When LiFe₂F₆ (P2) is calculated with r²SCAN+U, the formation enthalpy is -2.71 eV/atom. We ran DFT (r2SCAN) on Rb3CuF5 (Immm) and found that its formation enthalpy is -2.57 eV/atom.